Calculated properties

- NaIrSe$_{2}$ (R$\bar{3}$m): r²SCAN+rVV10 shear modulus 36 GPa, Young's modulus 91 GPa